First-principles data

compound  space group  system  functional  remark  result
triclinic Na2Mo3Se4  P-1  -  r2SCANh  -  formation enthalpy -0.89 eV atom⁻¹
trigonal Fe8Ga  P-3m1  (0001) facet  RPBE  on (0001), next to Fe  dissociative adsorption barrier of gas-phase N2 (RPBE) 0.45 eV; ΔE‡(N2* dissociation, RPBE) 0.59 eV; N2 dissociation TS energy (RPBE) 0.45 eV; RPBE dissociative adsorption energy of N2 (adjacent fragments) -0.48 eV
monoclinic Fe6O7  C2  -  r2SCAN+U+rVV10  -  mean atomic volume 10.8 Å3/atom
monoclinic Rb2TeO4  C2/m  -  r2SCAN  -  E_ST (hole) 0.95 eV; self-trapped hole level depth 2.58 eV